compound	system	functional	remark	result
amorphous Si$_{3}$N$_{4}$ with NH$_{2}$ and NH (rearranged configuration)	recoil ejection of NH from the surface, center-of-mass impulse on NH along the outward normal, with its N atom 2.12 Å below the highest atom and 2 N-Si bonds to the substrate, cell area 1.16 nm², T = 0 K	r2SCAN+rVV10 on r2SCAN geometries	not checked against measurements; a learned potential made the glass	frozen-atom removal energy (to take neutral NH far away with every atom frozen) 7.40 eV
(111)-oriented Si slab terminated with one H per top atom and then given 2.6 F-for-H substitutions per nm²	recoil ejection of F from the surface, outermost F coordinated to 1 Si of the surface, kicked straight out along the normal, lateral cell area 1.15 nm², 0 K	PBEsol on r2SCAN geometries	the same calculation in r2SCAN missed its lab check on differences between elements' cohesive energies	frozen-atom removal energy (to take neutral F far away with every atom frozen) 6.17 eV
amorphous SiO2 with 2.1 OSiMe3 and 2.1 OH per nm²	recoil ejection of H from the surface, kick along the outward normal to the H atom, which has 1 H-C bond to the surface and is outermost, 1.45 nm² cell at 0 K	r2SCAN+rVV10 on r2SCAN geometries	not checked against measurements; a learned potential made the glass	frozen-atom removal energy (to take neutral H far away with every atom frozen) 4.81 eV
Si0.5Ge0.5(100)-(2×1), with one Cl on each dimer atom	recoil ejection of Cl from the surface, kick 25° from the outward normal at a random open azimuth to the Cl atom, which has 1 Cl-Ge bond to the surface and is outermost, 1.22 nm² cell at 0 K	HSE06 on r2SCAN geometries	not checked against measurements	frozen-atom removal energy (to take neutral Cl far away with every atom frozen) 3.54 eV
uncovered AlN(10$\bar{1}$0) substrate	recoil ejection of N from the surface, N atom 0.84 Å below the topmost atom, with 4 N-Al bonds to the surface, recoil along the outward surface normal, 0.93 nm² cell, 0 K	r2SCAN+rVV10 on r2SCAN geometries	not checked against measurements	frozen-atom removal energy (to take neutral N far away with every atom frozen) 10.24 eV
(111) surface of copper, initially bare, with 4.6 fluorine atoms added per square nanometer	recoil ejection of F from the surface, 0.66 nm² slab at 0 K, outermost F launched along the outward normal, 3 bonds to substrate Cu	RPBE on r2SCAN geometries	the same calculation in r2SCAN missed its lab check on differences between elements' cohesive energies	frozen-atom removal energy (to take neutral F far away with every atom frozen) 3.59 eV
fluorinated α-Al2O3(0001), with 5.1 terminal F and 5.1 bridging F per nm²	recoil ejection of AlF from the surface, kick along the outward normal to the group AlF as a whole, which has 2 Al-O and 1 Al-F bonds to the surface and whose Al lies 1.61 Å below the highest atom, 1.37 nm² cell at 0 K	HSE06 on r2SCAN geometries	not checked against measurements	frozen-atom removal energy (to take neutral AlF far away with every atom frozen) 10.39 eV